At the LDA level, wurtzite ZnS alloyed with Mg at 50% of the cation sites (cell relaxed to zero stress, single Zn$_{24}$Mg$_{24}$S$_{48}$ SQS, all units switched together via the layered hexagonal phase) (remark: the same calculation in r2SCAN+rVV10 missed its lab check; real films switch at far lower fields) shows an intrinsic coercive field from the path's steepest slope (forward) of 24.8 MV/cm and an intrinsic coercive field from the path's steepest slope (backward) of 24.7 MV/cm.